Computed values

PBEsol predicts that the neutral Pt vacancy (VPt) (site 1 of 5) in ScPt₁₂Sn₃ (P4/mmm, #123) (cell size N_atoms = 32) has a density of states within about 0.4 eV of the Fermi level of 0.438 states/eV per atom.
HSE06 predicts that the (010) surface of NbRh (P21/m) (13.6 Å film) has a work function of 4.48 eV.
LDA gives the (100) surface plane of Sr₂CdSb₂ (Cmc2₁, #36) (9.5 Å slab) a calculated smallest direct gap of 0.533 eV.
r2SCAN predicts that Ba₂Au₆Ge₃ (P6̄2m, #189) has a formation energy of -0.48 eV/atom.
HISS predicts that the (001) surface plane of ScSbO₄ (P2₁/c, #14) (7.9 Å slab) has an ionization potential of 8.54 eV.
r²SCAN+D3(BJ)-ATM gives the neutral Zn vacancy (VZn) (site 3 of 6) in CdZn₆Se₇ (R3m, #160) (42-atom simulation cell, with respect to the elemental phases) (remark: doubtful: it includes the strain energy of another functional's geometry) a formation energy of 3.69 eV.
HSE06 gives MgCuP (P63mc) a calculated smallest direct gap of 1.224 eV and a hole mass (harmonic mean over directions) of 0.271 m_e.
r2SCAN predicts that a neutral Hf interstitial (Hfᵢ) in HfZr₆In (P4/mmm, #123) (cell size N_atoms = 32) has a largest shift of a host atom of 1.378 Å.